Formula	Case	Method	Remark	Lower limit of log10 of the uptake rate on H-covered Ru over that on SiO2 (250 °C)	Lower limit of log10 of the uptake rate on H-covered Ru over that on SiO2 (400 °C)	Lower limit of log10 of the uptake rate on H-covered Ru over that on SiO2 (550 °C)	Upper limit of log10 of the uptake rate on H-covered Ru over that on SiO2 (250 °C)	Upper limit of log10 of the uptake rate on H-covered Ru over that on SiO2 (400 °C)	Upper limit of log10 of the uptake rate on H-covered Ru over that on SiO2 (550 °C)
Ru(0001), with a full layer of H in fcc hollows versus amorphous SiO2 with 4.1 OH per nm²	initial uptake of MoCl5 with no inhibitor, precursor at 10 Pa	transition-state theory on r2SCAN+rVV10 (no better than guessing on published processes)	this method missed its lab check on sticking probabilities; first steps on ideal surfaces, not a film's selectivity; one patch of a glass that a learned potential made; the limits are for a further step that takes 1 s or no time; the slab has a lower form; this approach missed its lab check on selectivity; uptake on SiO2 may be too low	-5.8	-7.3	-8.2	-1.2	-1.0	-0.9